Computed values

Calculations on orthorhombic PbSn$_{2}$HgTe$_{4}$ [Cmmm] with PBEsol yield a V/N of 30.6 A^3/atom.
With PET-OMat-S (machine-learned potential), we obtain for cubic BaIn [Pm$\bar{3}$m] a V/N of 39.2 A^3/atom.
With PET-OMAD-S (machine-learned potential), we obtain for MgPb2S2Se [I4mm] a V/N of 24.5 A^3/atom.
With r²SCAN, we obtain for cubic HfMnRhGe [F$\bar{4}$3m] a V/N of 14.4 A^3/atom.